DFT results

crystal, case, theory, remark, "E_B(O 1s) − E_B(O 1s, perfect crystal) [eV]", "O 1s BE shift due to initial-state effects, relative to the perfect lattice [eV]", ΔE_B(O 1s) due to final-state effects (vs. the pristine host) [eV]
bixbyite In2O3, "pair made of a magnesium dopant on an indium site and a molybdenum dopant on an indium site, charge +2, on the In site with 6 O at 2.18 Å and the In site with 6 O at 2.13 to 2.23 Å, atom: O with 1 Mo at 1.82 Å and 2 In at 2.33 to 2.43 Å, 1.8 Å from the defect", r2SCAN ΔSCF, such values missed their lab check, 1.55, 1.89, -0.34